r²SCAN predicts that the SnV(101) surface [I4/mmm] (12.4 Å film) has a D(E) averaged from about 0.2 eV below to about 0.2 eV above EF of 0.724 states/eV per atom.

r²SCAN-L predicts that a neutral Ag vacancy (next to 4 Ag and 8 Au) in Ag5Au7 [C2/m] (36-atom cell) has a D(E) averaged from about 0.4 eV below to about 0.4 eV above EF of 0.261 states/eV per atom.

r²SCAN predicts that InPt4Sr [F-43m] has a D(E) averaged from about 0.4 eV below to about 0.4 eV above EF of 0.374 states/eV per atom.

HSE06 gives the Cu2P2U(11-20) surface [P-3m1] (7.7 Å film) (remark: doubtful) a calculated energy gap of 0.56 eV.

LDA gives the K2S3(100) surface [Cmc21] (3.6 Å film) a calculated minimum vertical band gap of 1.783 eV.

HSE06 predicts that the AgCu2Pt(100) surface [I4/mmm] (6.0 Å film) has a work function Φ of 4.75 eV.

HSE06 predicts that the CaCoP2Rh(100) surface [I-4m2] (5.8 Å film) has a calculated energy gap of 0.00 eV.

PBEsol predicts that Sn on the Mn site (next to 8 Mn) in Heusler-type Mn3Si (1 in 24) (remark: doubtful) has a substitutional energy of 2.47 eV.

PBEsol predicts that a (010) film of HfCo6Zn5 (about 12 Å thick ({110} on the underlying cubic axes)) has a lattice parameter a of 4.060 angstrom, a b of 5.760 angstrom, an average nearest-neighbour interatomic distance of 2.456 angstrom and a geometric thickness (center to center of the outermost atoms) of 10.40 angstrom.

r²SCAN predicts that Ga substituting for Au (site 1 of 4) in Mg2Au9Zn [P4/mmm] (1 in 18) (remark: doubtful) has a D(E) averaged from about 0.4 eV below to about 0.4 eV above EF of 0.289 states/eV per atom.

r²SCAN gives AuCZr2 [Cmcm] a D(E) averaged from about 0.2 eV below to about 0.2 eV above EF of 0.577 states/eV per atom.

LDA predicts that a thin (11-20)-oriented layer of CoFeMn2 (about 7 Å thick) (remark: doubtful) has a work function Φ of 3.99 eV.

PBEsol gives Po on the S site in a sheet of ordered ReS0.5Se0.5Te (1 in 6) (remark: doubtful: the cell isn't fully relaxed) a valence band maximum below the vacuum level of 4.98 eV.

r²SCAN predicts that the Ag2Au2BiSn(100) surface [I4mm] (6.2 Å film) has an average nearest-neighbour interatomic distance of 2.824 angstrom, a vertical distance between the film's topmost and bottommost nuclei of 4.127 angstrom and a shortest nearest-neighbor distance of 2.736 angstrom.

vdW-DF-C09 gives La on the Ba site in Ba2O6RuTi [Cmmm] (1 in 6) (remark: doubtful: it includes the strain energy of another functional's geometry) a substitutional energy of -1.59 eV.

HSEsol predicts that the BaBiY(001) surface [I4/mmm] (9.1 Å film) has a D(E) averaged from about 0.2 eV below to about 0.2 eV above EF of 1.166 states/eV per atom.

r²SCAN predicts that Co7Ge4 [P-6m2] has a D(E) averaged from about 0.4 eV below to about 0.4 eV above EF of 0.827 states/eV per atom, a spin polarization near the Fermi level of -44.13 % and a maximum spin magnetic moment on a single atom of 1.837 μ_B.

r²SCAN gives Na on the Co site in BCo2 [I4/mcm] (1 in 16) a D(E) averaged from about 0.4 eV below to about 0.4 eV above EF of 0.677 states/eV per atom, a spin polarization near the Fermi level of -62.04 %, a M_tot per cell of 19.39 μ_B and a maximum spin magnetic moment on a single atom of 1.531 μ_B.

r²SCAN gives Re on the W site in Al5W [P6322] (12.5% Re) a D(E) averaged from about 0.4 eV below to about 0.4 eV above EF of 0.193 states/eV per atom.

optB88-vdW gives a neutral Sr vacancy in CoCuP2Sr2 [P-6m2] (24-atom cell) (remark: doubtful) a M_tot per cell of 5.572 μ_B.

PET-MAD-S 1.6 (machine-learned potential) predicts that the BiF6Fr2(10-11) surface [P-3m1] (7.6 Å film) has a surface energy γ of 0.45 J/m².

PBEsol gives MoPt5 [P-62m] a D(E) averaged from about 0.4 eV below to about 0.4 eV above EF of 1.028 states/eV per atom.

PBEsol predicts that ordered SrIn1.5Ga0.5S4 [P222] has a formation enthalpy of -1.06 eV atom⁻¹.

PET-OMat-S (machine-learned potential) gives CsYLuBr7 [Amm2] a transverse elastic wave velocity in the polycrystal of 1.718 km/s and a Debye temperature derived from elastic moduli of 172.3 K.